amorphous InGaZnO4 quenched at 270 K/ps, O atom (bonded to 1 In and 3 Zn; 3.86 Å from the defect) at an O vacancy holding one H (charge +1; as H on metal; the missing O was bonded to 1 In and 3 Zn; nearest metals Zn at 1.9 Å, Zn at 1.9 Å, Zn at 2.3 Å, In at 2.4 Å and Ga at 3.6 Å) by HSE06 on r²SCAN geometries (remark: such values missed their lab check; a learned potential made the glass) -> C_Q (e²qQ/h) of ¹⁷O 2.68 MHz